Compound & Space group & Case & Theory & Remark & Result \\
\hline
single Re adatom on a free-standing pristine 1H-MoS2 monolayer & - & - & r²SCAN+rVV10 & this method missed its lab check; the top is a crossing of two electronic states & energy relative to bulk Re (at the transition state for passing through) 7.77 eV \\
amorphous SiO2 with 4.1 OH per nm² & - & reaction O-H* + TiI4 → O-TiI3* + HI, 1.45 nm² cell, gas at 10 Pa & transition-state theory on ωB97M-V//r²SCAN+rVV10 & r2SCAN+rVV10 missed its lab check on sticking probabilities; a lower path may exist; one patch of a glass that a learned potential made; the slab has a lower form & Arrhenius activation energy of the reaction from the adsorbed state (250 °C) 0.51 eV; log10 of the rate constant of the reaction from the adsorbed state in s⁻¹ (250 °C) 7.4; log10 of the reverse rate constant in s⁻¹ (250 °C) 4.7; log10 of the reaction probability per collision (250 °C) -3.1 \\
non-crystalline In–Ga–Zn oxide with [In]:[Ga]:[Zn] = 3:1:2 & - & Ga atom (bonded to 4 O at 1.82 to 1.87 Å) (the higher in coupling of 2 such), undefected host, quenched structure no. 5 & r²SCAN with semicore states & such values missed their lab check; a learned potential made the glass & quadrupole coupling C_Q of ⁷¹Ga 13.4 MHz \\
gaseous GeBr2I⁺ & - & cation of: dibromoiodogermyl radical & ωB97M-V//ωB97X-D3(BJ) & - & ground-state spin multiplicity 1 \\
bare Au(111) surface & - & ordered monolayer of the carboxylic acid C9H18O2 (R-COOH → RCOO* + ½ H2, R = octyl), molecules packed at 3.92 per nm², 2 to a cell & optB88-vdW on rev-vdW-DF2 geometries & not checked against measurements; noisy by about 0.05 eV; without the herringbone reconstruction & work function of the uncoated surface 5.51 eV \\
the aqueous cleavage of the Si-C bond of Si(OH)3-CH2SiH3 (a cluster model of SiC or SiCO) by HF with H3O⁺ & - & 3 further explicit waters, etchant at 1 mol/L, its parts already together, dissociative path & ωB97M-V/SMD//B3LYP-D4 & this method missed its lab check & gas-phase electronic part of the Gibbs energy barrier at 25 °C 19.1 kJ/mol; continuum solvation part of the Gibbs energy barrier at 25 °C 67.5 kJ/mol; zero-point part of the Gibbs energy barrier at 25 °C 7.1 kJ/mol; thermal enthalpy part of the Gibbs energy barrier at 25 °C -0.9 kJ/mol; entropic (-TΔS) part of the Gibbs energy barrier at 25 °C 57.0 kJ/mol \\
(100)-oriented β-ZrF4 surface & - & ligand transfer F* + Hacac → acac* + HF, which hands acac to a top Zr atom (originally bonded to 6 F), surface area of 1.54 nm² per cell & r²SCAN+rVV10 & not checked against measurements & adsorption energy before reaction (negative if bound) -1.93 eV; reaction energy (from the separated reactants to the separated products) -0.99 eV; reaction energy (from the separated reactants to the adsorbed products, before desorption) -1.51 eV; desorption energy of the gaseous product 0.52 eV; reaction energy (from the separated reactants to the separated products, in the surface's lowest form found) -1.09 eV \\
non-crystalline In–Ga–Zn oxide with [In]:[Ga]:[Zn] = 3:1:1 & - & Zn atom (bonded to 4 O; 3.44 Å from the defect) at an O vacancy (charge +2; the missing O was bonded to 2 In and 2 Zn; nearest metals In at 2.0 Å, Zn at 2.3 Å, Zn at 2.3 Å, In at 3.0 Å and Zn at 3.4 Å) & DFT (r2SCAN) & such values missed their lab check; a learned potential made the glass; includes a lasting rearrangement of the glass & quadrupole coupling C_Q of ⁶⁷Zn 15.7 MHz; field-gradient asymmetry η 0.77 \\
the reaction Pt(CH3)3(Cp)* → Pt(CH3)3* + (Cp)* on Si-terminated PtSi(011) (axes b < a < c) & - & - & RPBE//rev-vdW-DF2 & the path may rise further; only an estimate, as no saddle converged; the reactant is unbound in this method, so this means little & activation barrier from the adsorbed reactant 0.71 eV \\
HfO2:Al (6.25 cat%) in the monoclinic P21/c phase with compensating V_O on 1.56% of sites & - & in-plane lattice fixed to the polar phase's (001) plane at -3% biaxial strain, most stable orientation of this phase, one Hf30Al2O63 special quasirandom structure & r²SCAN+rVV10 & - & mean Born effective charge of Al 3.33 e; mean Born effective charge of Hf 5.10 e; mean Born effective charge of O -2.53 e \\
gas-phase dissociation GaH2(NEt2)⁺ → GaH(NEt2) + H⁺ & - & - & ωB97M-V//ωB97X-D3(BJ) & not checked against measurements & dissociation energy at 0 K 9.23 eV \\
Hf0.5Zr0.5O2 with the monoclinic P21/c structure and 6.25% cationic substitution by Ce & - & in-plane lattice fixed to the polar phase's (111) plane at +2% biaxial strain, most stable orientation of this phase, one Hf15Zr15Ce2O64 special quasirandom structure & r²SCAN+rVV10 & not checked against measurements & shortest edge of the pseudocubic cell 4.985 Å; middle edge of the pseudocubic cell 5.135 Å; longest edge of the pseudocubic cell 5.343 Å \\
TaSi2 (tantalum silicide) & P6222, No. 180 & vacancy-mediated Mn diffusion, Ta-site species + V_Ta pair, chemical-potential range cut off by elemental precipitation or spontaneous vacancies, stability against other compounds not imposed & optB86b-vdW on r²SCAN geometries & the same calculation in r2SCAN missed its lab check; an upper bound; a lower path may be missing; diffusion in real samples may be far faster & activation energy of diffusion with equilibrium vacancies (Ta-rich) 8.42 eV; activation energy of diffusion with equilibrium vacancies (Si-rich) 7.06 eV \\
the gas-phase silylation GeCl4 + SiH2Cl2 → GeCl3SiHCl2 + HCl & - & - & transition-state theory with Eckart tunneling on ωB97M-V//ωB97X-D3(BJ) & not checked against measurements & log10 of the reaction probability per collision (100 °C, high-pressure limit) -40.2; log10 of the reaction probability per collision (200 °C, high-pressure limit) -32.8; log10 of the reaction probability per collision (300 °C, high-pressure limit) -27.9; log10 of the reaction probability per collision (400 °C, high-pressure limit) -24.4 \\
antipolar orthorhombic (Pbca) HfO2 with Si on 6.25% of the cation sites & - & clamped to the polar phase's (111) plane at -1% biaxial strain, in its own lowest orientation, one quasi-random Hf30Si2O64 cell & DFT (PBEsol) & not checked against measurements & energy relative to the polar Pca21 film 9.3 meV per formula unit \\
reaction cyclo[C(CH2CH3)CH(O)CHCHCHCH]* → PhEt* + O* on Ru(10-11) & - & PhEt: ethylbenzene & rev-vdW-DF2 & not checked against measurements & reaction energy (each species adsorbed separately) -1.27 eV \\
the reaction Zn(Me-amd)* → Zn* + Me-amd* on Ni(111) & - & Me-amd: N,N'-dimethylacetamidinate & harmonic transition-state theory on rev-vdW-DF2 & this method missed its lab check on barriers & log10 of the forward rate constant in s⁻¹ (200 °C) 10.4; log10 of the forward rate constant in s⁻¹ (300 °C) 10.6; log10 of the forward rate constant in s⁻¹ (400 °C) 10.7; log10 of the backward rate constant in s⁻¹ (300 °C, per site at unit coverages) 7.0 \\
reaction IrCp(CO)2(g) + 1/2 CH3CH2OH(g) → Ir(s) + CpH(g) + 1/2 CH3CHO(g) + 2 CO(g) & - & - & CCSD(T) with measured sublimation enthalpies & - & reaction enthalpy at 298 K 1.33 eV \\
Si0.5Ge0.5(100) passivated with OH on the Si end and H on the Ge end of every dimer, switching sides from one dimer to the next in the row & - & C atom (in C2H6In; bonded to 3 H and In; one of 2 alike) of reacted InMe3 (split into C2H6In (on Ge and O) and CH3 (on Si)), coverage = 0.82/nm2 & HSE06 ΔSCF on r²SCAN+rVV10 geometries & not checked against measurements; one random arrangement of the alloy; other products may be lower & core-level C 1s binding-energy shift (relative to C bonded to 3 H and In in gaseous InMe3) -1.42 eV \\
NiAl & Pm-3m & under a constant hydrostatic pressure of 4 GPa, in tension along [100], other stresses relaxed, stress and strain counted from the hydrostatic state & DFT (r2SCAN) & past the first instability in r2SCAN & true tensile stress (at 70% tensile strain) 47.6 GPa \\
gaseous Rh(acac)(C2H4) & - & name: (acetylacetonato)(ethylene)rhodium & binary-encounter-Bethe (BEB) theory on Hartree-Fock orbitals with an ωB97M-V threshold & not checked against measurements; Hartree-Fock's electronic state may differ from DFT's & peak total electron-impact ionization cross section 25.3 Å²; electron energy at the peak of the ionization cross section 80 eV \\
heavily indium-doped Si3Ge (P-4m2) with 4.17% silicon-site substitution (1.5×10²¹ cm⁻³) & - & ordered alloy, periodic array of neutral dopants, site beside 2 Si and 2 Ge, at the undoped r2SCAN lattice, site symmetry mm2, no spin-orbit coupling & TASK on r²SCAN geometries & not checked against measurements; another form is close in energy, and other methods may prefer it & energy of the conduction valley at 0.33 of the way from Γ to Z relative to the band edge (undoped host) 0.254 eV; change on doping in the energy of the conduction valley at 0.33 of the way from Γ to Z relative to the band edge 0.017 eV \\
gas-phase ion-pair formation e⁻ + SnHMe2 → SnHMe⁺ (rearranged) + CH3⁻ + e⁻ & - & - & ωB97M-V//ωB97X-D3(BJ) & not checked against measurements & thermochemical threshold energy at 0 K 8.80 eV \\
amorphous Ga-Zn mixed oxide with a molar Ga-to-Zn ratio of 1:1 & - & O atom (bonded to 1 Ga and 3 Zn; 3.18 Å from the defect) at an O vacancy holding two H (charge +2; as one H on metal and a hydroxyl; the missing O was bonded to 2 Ga and 1 Zn; nearest metals Ga at 1.7 Å, Ga at 2.1 Å, Zn at 2.2 Å, Zn at 3.3 Å and Zn at 3.5 Å) & DFT (r2SCAN) & such values missed their lab check; a learned potential made the glass & quadrupole coupling C_Q of ¹⁷O 3.26 MHz; field-gradient asymmetry η 0.63 \\